Computed values

| Crystal | System | Functional | Shortest Cl–W distance between the molecule and the surface (Cl in the molecule, W in the surface) [angstrom] | z-position of the precursor Hf relative to the top heavy atom of the undisturbed layer [angstrom] | net QTAIM (Bader) charge of the adsorbed species [e] |
|---|---|---|---|---|---|
| clean W(110) surface | dichlorobis(cyclopentadienyl)hafnium adsorbed on a full inhibitor layer of aniline (bound by aniline → C6H6N* + ½ H2; 2.0 per nm²), 1.48 nm² of surface per supercell | r²SCAN+rVV10 | 2.63 | 2.5 | -0.21 |